First-principles data

magnesium sesquicarbide (space group C2/m, no. 12), (100) biaxial strain, ε = +3% / r²SCAN / strain energy E_s 7.884 meV atom⁻¹ / half-trace of the in-plane stress tensor (compression negative) 3.662 GPa
SrAg₆F₈ (space group R3̄, no. 148), +3% uniaxial deformation along [11̄00] / PBEsol / mean atomic volume 15 Å3/atom